Calculated properties

| crystal | space group | functional | result |
|---|---|---|---|
| Hf2Co2Sn | P4/mbm | r²SCAN | volume 16.9 Å³/atom |
| K2CuInP2 | Ibam | r²SCAN+rVV10 | formation energy -0.39 eV/atom |
| half-Heusler UNiSn | - | PBE | largest atomic moment 1.83 μB; magnetisation 0.36 T; size of the spin polarisation at Fermi level 99 %; lead of parallel spins over the best other order 12.3 meV per magnetic atom |
| NaCuMn2O6 | Cm | r²SCAN+rVV10 | shear modulus 40 GPa; Young's modulus 103 GPa |